First-principles data

Q: What does r2SCAN on HSE06 geometries give for S on N's site next to Zr on Al's site in wurtzite AlN in P63mc (charge 0, spin 1, about C3v symmetry, nucleus: Al with 4 N at 1.89 to 1.92 Å, 4.38 Å from the atom with the most spin) (remark: the isotropic part lacks core polarization)?
A: The ²⁷Al isotropic hyperfine coupling constant is -2.06 MHz and the ²⁷Al dipolar hyperfine coupling b (A∥ = a_iso + 2b) is -0.09 MHz.

Q: What does DFT-HSE06 give for the complex formed by N incorporated on the O sublattice and an Al vacancy defect in θ-Al2O3 in C2/m (charge -3, spin 1/2, on the Al site with 4 O at a mean 1.77 Å and the O site with 3 Al at a mean 1.83 Å, about Cs symmetry, nucleus: Al with 4 O at 1.75 to 1.78 Å, 4.25 Å from the atom with the most spin) (remark: the isotropic part lacks core polarization)?
A: The ²⁷Al isotropic hyperfine coupling constant is 5.95 MHz and the ²⁷Al dipolar hyperfine coupling b (A∥ = a_iso + 2b) is 0.74 MHz.